Q: What does r2SCANh give for ordered Cd0.5Hg0.5Te in Pmn2_1?
A: The ΔH_mix relative to CdTe (P42/mnm) and HgTe (P42/mnm) is 0.749 meV/atom.